Computed values

- In₂Cu₃Au (Amm2, #38): DFT-r2SCAN volume 16 Å³ per atom
- HgCd₂S₂Te (P3m1, #156): DFT (LDA) heat of formation -0.4 eV per atom
- CuNaC₂ (P4/mmm, #123), +1% biaxial strain in the (110) plane: DFT-r2SCAN (remark: doubtful) direction-averaged optical dielectric constant 4.440, directionally averaged long-wavelength refractive index 2.107
- ZnRhTi (C2/c, #15): DFT-r2SCAN heat of formation -0.6 eV per atom